Simulation summary

With r²SCAN + a Boltzmann size-effect model, we obtain for rock-salt TaC (Fm-3m) ((110) top surface, current in that plane and perpendicular to [1-10], single crystal with fully diffuse surfaces) (remark: not checked against measurements; its bulk resistivity comes from a calculation that missed its lab check; the phonons aren't converged) a resistivity of a 5 nm wide square wire at 295 K of 29.5 μΩ·cm, a resistivity of a 10 nm wide square wire at 295 K of 25.4 μΩ·cm and a resistivity of a 20 nm wide square wire at 295 K of 23.2 μΩ·cm. Calculations on CaRh₂Ge₂ (I4/mmm, tetragonal) (monocrystalline with (111) top facet, current flow along [11̄0], zero surface specularity) with r²SCAN + a Boltzmann size-effect model (remark: not checked against measurements; its bulk resistivity comes from a calculation that missed its lab check) yield a resistivity of a 5 nm wide square wire at 295 K of 63.6 μΩ·cm, a resistivity of a 10 nm wide square wire at 295 K of 40.1 μΩ·cm and a resistivity of a 20 nm wide square wire at 295 K of 28.0 μΩ·cm. Calculations on Al8Mo3 (C2/m) ((100) top surface, current in that plane and perpendicular to [010], single crystal with fully diffuse surfaces) with r²SCAN + a Boltzmann size-effect model (remark: not checked against measurements; its bulk resistivity comes from a calculation that missed its lab check; it has a gap in HSE06, so may be no metal) yield a resistivity of a 5 nm wide square wire at 295 K of 1030 μΩ·cm, a resistivity of a 10 nm wide square wire at 295 K of 629 μΩ·cm and a resistivity of a 20 nm wide square wire at 295 K of 418 μΩ·cm. Calculations on Ti2Rh (I4/mmm) ((100) top surface, current in that plane and perpendicular to [010], single crystal with fully diffuse surfaces) with r²SCAN + a Boltzmann size-effect model (remark: not checked against measurements; its bulk resistivity comes from a calculation that missed its lab check) yield a resistivity of a 5 nm wide square wire at 295 K of 74.0 μΩ·cm, a resistivity of a 10 nm wide square wire at 295 K of 44.3 μΩ·cm and a resistivity of a 20 nm wide square wire at 295 K of 29.3 μΩ·cm. Calculations on PtCu3 (Pm-3m) ((110) top surface, current along [001], single crystal with fully diffuse surfaces) with r²SCAN + a Boltzmann size-effect model (remark: not checked against measurements; its bulk resistivity comes from a calculation that missed its lab check) yield a resistivity of a 5 nm wide square wire at 295 K of 17.2 μΩ·cm, a resistivity of a 10 nm wide square wire at 295 K of 10.5 μΩ·cm and a resistivity of a 20 nm wide square wire at 295 K of 6.88 μΩ·cm. Calculations on Hf2PbC (P63/mmc) ((0001) top surface, current in that plane and perpendicular to [11-20], single crystal with fully diffuse surfaces) with r²SCAN + a Boltzmann size-effect model (remark: not checked against measurements; its bulk resistivity comes from a calculation that missed its lab check) yield a resistivity of a 5 nm wide square wire at 295 K of 26.0 μΩ·cm, a resistivity of a 10 nm wide square wire at 295 K of 19.3 μΩ·cm and a resistivity of a 20 nm wide square wire at 295 K of 15.8 μΩ·cm. With r²SCAN + a Boltzmann size-effect model, we obtain for Ca2Pd3Ge (R-3m) ((0001) top surface, current along [11-20], single crystal with fully diffuse surfaces) (remark: not checked against measurements; its bulk resistivity comes from a calculation that missed its lab check) a resistivity of a 5 nm wide square wire at 295 K of 67.0 μΩ·cm, a resistivity of a 10 nm wide square wire at 295 K of 42.7 μΩ·cm and a resistivity of a 20 nm wide square wire at 295 K of 30.0 μΩ·cm. With r²SCAN + a Boltzmann size-effect model, we obtain for Li₂IrIn (F4̄3m, cubic) (monocrystalline with (111) top facet, current flow along [101̄], zero surface specularity) (remark: not checked against measurements; its bulk resistivity comes from a calculation that missed its lab check) a resistivity of a 5 nm wide square wire at 295 K of 28.4 μΩ·cm, a resistivity of a 10 nm wide square wire at 295 K of 18.3 μΩ·cm and a resistivity of a 20 nm wide square wire at 295 K of 12.9 μΩ·cm. With r²SCAN + a Boltzmann size-effect model, we obtain for ScOs₂ (P6₃/mmc, hexagonal) (monocrystalline with (101̄0) top facet, current flow along [1̄21̄0], zero surface specularity) (remark: not checked against measurements; its bulk resistivity comes from a calculation that missed its lab check; the mean free path is too short for Boltzmann transport to be reliable) a resistivity of a 5 nm wide square wire at 295 K of 136 μΩ·cm, a resistivity of a 10 nm wide square wire at 295 K of 120 μΩ·cm and a resistivity of a 20 nm wide square wire at 295 K of 112 μΩ·cm. With r²SCAN + a Boltzmann size-effect model, we obtain for MgAu₂Ga (P6₃/mmc, hexagonal) (monocrystalline with (112̄0) top facet, current flow along [11̄00], zero surface specularity) (remark: not checked against measurements; its bulk resistivity comes from a calculation that missed its lab check) a resistivity of a 5 nm wide square wire at 295 K of 23.0 μΩ·cm, a resistivity of a 10 nm wide square wire at 295 K of 14.9 μΩ·cm and a resistivity of a 20 nm wide square wire at 295 K of 10.8 μΩ·cm. With r²SCAN + a Boltzmann size-effect model, we obtain for Ta₃B₂ (P4/mbm, tetragonal) (Fuchs–Sondheimer p = 0, no grain-boundary scattering, averaged over orientations) (remark: not checked against measurements; its bulk resistivity comes from a calculation that missed its lab check) a resistivity of a 5 nm wide square wire at 295 K of 41.0 μΩ·cm, a resistivity of a 10 nm wide square wire at 295 K of 25.3 μΩ·cm, a resistivity of a 20 nm wide square wire at 295 K of 17.2 μΩ·cm and a resistivity of a 50 nm wide square wire at 295 K of 12.4 μΩ·cm. Calculations on HfRuP (P-62m) (averaged over orientations, single crystal with fully diffuse surfaces) with PBEsol + a Boltzmann size-effect model (remark: not checked against measurements; its bulk resistivity comes from a calculation that missed its lab check; the lattice has imaginary phonons at 295 K in one or more functionals; the mean free path is too short for Boltzmann transport to be reliable) yield a resistivity of a 5 nm wide square wire at 295 K of 364 μΩ·cm, a resistivity of a 10 nm wide square wire at 295 K of 335 μΩ·cm, a resistivity of a 20 nm wide square wire at 295 K of 321 μΩ·cm and a resistivity of a 50 nm wide square wire at 295 K of 313 μΩ·cm. With r²SCAN + a Boltzmann size-effect model, we obtain for hexagonal Ni₃Sn ((101̄0) single crystal, in-plane transport perpendicular to [0001], fully diffuse surface scattering (p = 0)) (remark: not checked against measurements; its bulk resistivity comes from a calculation that missed its lab check) a resistivity of a 5 nm wide square wire at 295 K of 62.6 μΩ·cm, a resistivity of a 10 nm wide square wire at 295 K of 39.9 μΩ·cm and a resistivity of a 20 nm wide square wire at 295 K of 28.2 μΩ·cm. With r²SCAN + a Boltzmann size-effect model, we obtain for Mo2CoB2 (Immm) ((111) top surface, current in that plane and perpendicular to [1-10], single crystal with fully diffuse surfaces) (remark: not checked against measurements; its bulk resistivity comes from a calculation that missed its lab check) a resistivity of a 5 nm wide square wire at 295 K of 54.6 μΩ·cm, a resistivity of a 10 nm wide square wire at 295 K of 39.7 μΩ·cm and a resistivity of a 20 nm wide square wire at 295 K of 32.5 μΩ·cm. Calculations on B2 PdCu (Pm-3m) ((111) top surface, current along [10-1], single crystal with fully diffuse surfaces) with r²SCAN + a Boltzmann size-effect model (remark: not checked against measurements; its bulk resistivity comes from a calculation that missed its lab check) yield a resistivity of a 5 nm wide square wire at 295 K of 26.4 μΩ·cm, a resistivity of a 10 nm wide square wire at 295 K of 15.1 μΩ·cm and a resistivity of a 20 nm wide square wire at 295 K of 9.37 μΩ·cm. With r²SCAN + a Boltzmann size-effect model, we obtain for Pt5AgSi (P4/mmm) ((001) top surface, current along [100], single crystal with fully diffuse surfaces) (remark: not checked against measurements; its bulk resistivity comes from a calculation that missed its lab check) a resistivity of a 5 nm wide square wire at 295 K of 31.8 μΩ·cm, a resistivity of a 10 nm wide square wire at 295 K of 22.2 μΩ·cm and a resistivity of a 20 nm wide square wire at 295 K of 17.2 μΩ·cm.